DFT results

When a neutral missing molybdenum atom (v_Mo) in hexagonal NbMoS₄ (P6̄m2) (24-atom simulation cell, with respect to the elemental phases) is calculated with DFT (LDA) (remark: doubtful: it includes the strain energy of another functional's geometry), the defect formation enthalpy ΔH_f is 6.95 eV.

We ran DFT-PBEsol on the (11-20) surface of In2NAs (P3m1) (7.7 Å film) and found that its E_vac − E_VBM is 4.95 eV.